Computed values

Q: What does PBEsol give for O₂P₂S₃Sr₂ (space group C2/m, No. 12) (remark: without LO-TO splitting)?
A: The highest zone-center phonon frequency is 894 cm-1.

Q: What does r2SCAN give for ordered Ga₀.₇₅Al₀.₂₅As (space group Amm2, No. 38)?
A: The density is 4.881 g/cm³, the mean distance to the nearest neighbour is 2.454 Å, the lattice constant a is 4.013 Å, the lattice constant b is 8.020 Å, the lattice constant c is 11.33 Å and the mean distance from As to its 4 nearest neighbours is 2.455 Å.

Task: estimate the PBEsol result for CdCuGaS₃ (space group Cm, No. 8) (-3% biaxial strain in the (001) plane).
Answer: lowest optical phonon at the zone centre (negative if imaginary) 53.17 cm⁻¹

Q: What does HSE06 give for Rh₂Sc₃Zn (space group P4/mmm, No. 123)?
A: The formation energy is -0.97 eV/atom.

Task: estimate the PBEsol+SOC result for AgNi2AlO4 (space group I-42m).
Answer: largest spin moment on one atom 1.494 μB and largest orbital moment on one atom, in size 0.175 μB

Q: What does PBEsol give for Ge4SeTe3 (space group Cmmm)?
A: The density is 6.329 g/cm³, the mean distance to the nearest neighbour is 2.878 Å, the lattice constant a is 8.228 Å, the lattice constant b is 11.65 Å, the lattice constant c is 4.118 Å and the mean distance from the Ge site to its 6 nearest neighbours is 2.912 Å.

Q: What does PET-OMat-S (machine-learned potential) give for ordered ScSe₀.₅S₀.₅ (space group R3m, No. 160)?
A: The elastic constant C44 is 64.78 GPa, the Poisson's ratio (Hill average) is 0.248, the longitudinal speed of sound in a polycrystal is 6.065 km/s, the transverse speed of sound in a polycrystal is 3.513 km/s and the elastic Debye temperature is 433.6 K.

Task: estimate the SevenNet-0 (machine-learned potential) result for AgCRuSc₂ (space group P4/mmm, No. 123).
Answer: shear modulus (Hill average) 24.34 GPa, Young's modulus (Hill average) 68.67 GPa, elastic constant C11 212.5 GPa, elastic constant C12 60.86 GPa, elastic constant C13 91.60 GPa and elastic constant C33 252.1 GPa